DFT results

## gas-phase dissociative electron attachment e⁻ + InH2Et → InHEt + H⁻
ωB97M-V//ωB97X-D3(BJ) results
remark: not checked against measurements
thermodynamic threshold (T = 0 K): 2.28 eV